First-principles data

r²SCAN+rVV10 run on amorphous 95.8HfO2–4.2Sc2O3 (mol%) (remark: a learned potential made the glass) finished: density = 9.237 g/cm3, modulus of elasticity = 147 GPa, mean cationic coordination number ⟨CN⟩ = 6.43, mean bond distance = 2.106 Å, formation energy E_f = -3.74 eV/atom
r²SCAN+rVV10 run on amorphous As5S52Te43 (remark: a learned potential made the glass) finished: density = 4.143 g/cm3, modulus of elasticity = 16.8 GPa, average coordination number = 2.16, mean bond distance = 2.452 Å, formation energy E_f = 0.117 eV/atom
r²SCAN+rVV10 run on a-Hf0.84Mg0.16O0.754N0.724 (remark: a learned potential made the glass) finished: density = 9.329 g/cm3, modulus of elasticity = 166 GPa, mean cationic coordination number ⟨CN⟩ = 5.68, mean bond distance = 2.126 Å, formation energy E_f = -2.61 eV/atom
r²SCAN+rVV10 run on a-Hf0.75Al0.25O1.141N0.489 (remark: a learned potential made the glass) finished: density = 8.532 g/cm3, modulus of elasticity = 165 GPa, mean cationic coordination number ⟨CN⟩ = 5.62, mean bond distance = 2.063 Å, formation energy E_f = -2.96 eV/atom
r²SCAN+rVV10 run on amorphous 42.2In2O3–32.6ZnO–19.3SnO2–5.9Ga2O3 (mol%) (remark: a learned potential made the glass) finished: density = 6.491 g/cm3, modulus of elasticity = 106 GPa, mean cationic coordination number ⟨CN⟩ = 5.25, mean bond distance = 2.097 Å, formation energy E_f = -1.74 eV/atom
r²SCAN+rVV10 run on a-Sb33Se44S23 (remark: a learned potential made the glass) finished: density = 4.729 g/cm3, modulus of elasticity = 21.7 GPa, mean bond distance = 2.562 Å, formation energy E_f = -0.130 eV/atom
r²SCAN+rVV10 run on amorphous 80In2O3–11Ga2O3–9Al2O3 (mol%) (remark: a learned potential made the glass) finished: density = 6.388 g/cm3, modulus of elasticity = 111 GPa, mean cationic coordination number ⟨CN⟩ = 5.37, mean bond distance = 2.103 Å, formation energy E_f = -1.93 eV/atom
r²SCAN+rVV10 run on amorphous 39.1Ta2O5–49.6SiO2–11.3Nb2O5 (mol%) (remark: a learned potential made the glass) finished: density = 5.271 g/cm3, modulus of elasticity = 72.1 GPa, mean cationic coordination number ⟨CN⟩ = 4.95, mean bond distance = 1.853 Å, formation energy E_f = -2.96 eV/atom
r²SCAN+rVV10 run on amorphous 68.2SiO2–17.6La2O3–14.1CaO (mol%) (remark: a learned potential made the glass) finished: density = 3.911 g/cm3, modulus of elasticity = 74.2 GPa, mean cationic coordination number ⟨CN⟩ = 5.23, mean bond distance = 2.098 Å, formation energy E_f = -3.31 eV/atom
r²SCAN+rVV10 run on amorphous 59.4SiO2–14.3La2O3–26.3BaO (mol%) (remark: a learned potential made the glass) finished: density = 4.265 g/cm3, modulus of elasticity = 62.0 GPa, mean cationic coordination number ⟨CN⟩ = 5.54, mean bond distance = 2.265 Å, formation energy E_f = -3.31 eV/atom
r²SCAN+rVV10 run on amorphous 58.4HfO2–33.5SiO2–8.1Ta2O5 (mol%) (remark: a learned potential made the glass) finished: density = 6.744 g/cm3, modulus of elasticity = 99.2 GPa, mean cationic coordination number ⟨CN⟩ = 5.38, mean bond distance = 1.969 Å, formation energy E_f = -3.34 eV/atom
r²SCAN+rVV10 run on amorphous 38BaO–62TeO2 (mol%) (remark: a learned potential made the glass) finished: density = 5.342 g/cm3, modulus of elasticity = 35.9 GPa, mean cationic coordination number ⟨CN⟩ = 5.26, mean bond distance = 2.428 Å, formation energy E_f = -1.84 eV/atom